Calculated properties

Calculations on V_O + S near the interface of a-SiO₂ on a-InGaZnO₄ (3.3 Å into the amorphous InGaZnO4 from interface 1) with HSE06 hybrid DFT (remark: one site in one model; its depth differs with its charge; this method missed its lab check) yield an isotropic 33S hyperfine parameter at the most spin-polarized atom in charge state +3 of 24.4 MHz.